Calculated properties

compound & space group & method & result \\
\hline
Ag2 Br9 Ni1 Rb3 & P-3m1, No. 164 & r2SCAN+U+rVV10 & states at the Fermi level per eV per atom of its element (Ag 4d) 0.46; states at the Fermi level per eV per atom of its element (Ni 3d) 0.12; states at the Fermi level per eV per atom of its element (Br 4p) 0.28 \\
Sr2Cu4AsP3 & P-4m2 & r²SCAN & states at the Fermi level per eV per atom of its element (Sr 4d) 0.14; states at the Fermi level per eV per atom of its element (Cu 3d) 0.21; states at the Fermi level per eV per atom of its element (As 4s) 0.039; states at the Fermi level per eV per atom of its element (As 4p) 0.45; states at the Fermi level per eV per atom of its element (P 3p) 0.48 \\